DFT results

Calculations on PdAsSe (Pca21) with HSE yield a computed energy gap of 0.0 eV.

With HSE, we obtain for SmMoO4Br (P-1) (remark: 4f levels left out) a computed energy gap of 2.9 eV.